{"formula": "Pd2CuZn8", "sg": "P-1", "xc": "DFT (r2SCAN)", "ρλ product along the least favorable axis [×10⁻¹⁶ Ω m²]": 12.1}
{"formula": "Y4PtSe3", "sg": "I4/mmm", "xc": "DFT (r2SCAN)", "ρλ product along the least favorable axis [×10⁻¹⁶ Ω m²]": 33.9, "transport spin polarization [%]": 17}
{"formula": "Ag6ZnSb", "sg": "P4/mmm", "xc": "DFT (r2SCAN)", "ρλ product along the least favorable axis [×10⁻¹⁶ Ω m²]": 11.7}
{"formula": "Zr3NiPdAuAl3", "sg": "P-6", "xc": "DFT (r2SCAN)", "ρλ product along the least favorable axis [×10⁻¹⁶ Ω m²]": 49.6}
{"formula": "Au3SiBi", "sg": "Imma", "xc": "DFT (r2SCAN)", "ρλ product along the least favorable axis [×10⁻¹⁶ Ω m²]": 44.6}
{"formula": "Cu2PdTe4", "sg": "Imma", "xc": "DFT (r2SCAN)", "ρλ product along the least favorable axis [×10⁻¹⁶ Ω m²]": 17.9}
{"formula": "SrMg2Cu", "sg": "Cmcm", "xc": "DFT (r2SCAN)", "ρλ product along the least favorable axis [×10⁻¹⁶ Ω m²]": 23.7}
{"formula": "VRh6Sn", "sg": "P4/mmm", "xc": "DFT (r2SCAN)", "ρλ product along the least favorable axis [×10⁻¹⁶ Ω m²]": 16.8}